Compound; Method; Remark; ΔE_rxn (species adsorbed separately) [eV]
cyclo[C(C(C)(CH3))CHCC(CH2)CHCH](ads) + O(ads) → cyclo[C(C(C)(CH3))CCC(CH2)CHCH](ads) + OH(ads) on Ru(0001); rev-vdW-DF2; not checked against measurements; 1.03
reaction of adsorbed MoOCl4 with adsorbed SiH3 to form adsorbed MoOCl3 and SiH3Cl on Mo(110); rev-vdW-DF2; this method puts whole depositions too far uphill; -0.07